When Ti on Hf's site next to a vacancy of Hf in HfO2 (Pca21) is calculated with HSE06 (remark: the host may rearrange around Ti_Hf–v_Hf(0); Ti_Hf–v_Hf can rearrange into a lower defect), the net spin moment (charge 0) is 0 μB.